Q: What does HSE06 give for La2Zn2AlGa (Cm)?
A: The bulk modulus is 57 GPa.

Task: estimate the PBEsol result for NiAuSb (F-43m, cubic).
Answer: bulk modulus 128 GPa

Q: What does PBEsol give for WRuTiN3 (P-6, hexagonal)?
A: The bulk modulus is 341 GPa.

Q: What does PBEsol give for Cu2RhAl3 (Cmmm)?
A: The bulk modulus is 158 GPa.

Task: estimate the PBEsol result for Pb3SrS4 (Pm-3m, cubic).
Answer: bulk modulus 59 GPa

Q: What does r2SCAN give for HgCdS2 (I-42d, tetragonal)?
A: The bulk modulus is 60 GPa.

Q: What does HSE06 give for Nb2TaTi (F-43m, cubic)?
A: The bulk modulus is 169 GPa.

Q: What does PET-OMAD-S (machine-learned potential) give for Ta2ZrTiSi2 (I4mm, tetragonal)?
A: The bulk modulus is 154 GPa.

Q: What does HSE06 give for AgBa4LiC2O10 (I-42m, tetragonal)?
A: The bulk modulus is 69 GPa.

Task: estimate the MACE-MPA-0 (machine-learned potential) result for NaSr2AcSe4 (P2/m).
Answer: bulk modulus 40 GPa

Q: What does HSE06 give for Tl3MgBa (I-4m2, tetragonal)?
A: The bulk modulus is 30 GPa.

Task: estimate the PBEsol result for Pd5NiTi2 (I4/mmm, tetragonal).
Answer: bulk modulus 209 GPa

Task: estimate the PBEsol result for Co2CuAl5 (Pm).
Answer: bulk modulus 136 GPa

Task: estimate the SevenNet-0 (machine-learned potential) result for Ba6S5Te (C2/m, monoclinic).
Answer: bulk modulus 35 GPa

Q: What does HSE06 give for Al3InN2P2 (P3m1, trigonal)?
A: The bulk modulus is 117 GPa.

Q: What does PET-OMat-S (machine-learned potential) give for TaHfSi (Ima2, orthorhombic)?
A: The bulk modulus is 171 GPa.

Q: What does PBEsol give for SnPdMg4 (I422, tetragonal)?
A: The bulk modulus is 59 GPa.

Q: What does PBEsol give for SnCaAg2S4 (I-42m, tetragonal)?
A: The bulk modulus is 53 GPa.

Q: What does PBEsol give for Sc3GeSe2 (Immm, orthorhombic)?
A: The bulk modulus is 86 GPa.

Q: What does PBEsol give for ZnHgMg2Se4 (Pmm2, orthorhombic)?
A: The bulk modulus is 52 GPa.

Q: What does LDA give for Al4SnSiS2 (I-4)?
A: The bulk modulus is 64 GPa.

Task: estimate the PET-OMat-S (machine-learned potential) result for AlGa4InNSb5 (Cm, monoclinic).
Answer: bulk modulus 48 GPa

Task: estimate the PET-OMat-S (machine-learned potential) result for AlNiZr (P63/mmc, hexagonal).
Answer: bulk modulus 132 GPa

Task: estimate the PET-OMat-S (machine-learned potential) result for MgTi2Pt2 (Immm).
Answer: bulk modulus 143 GPa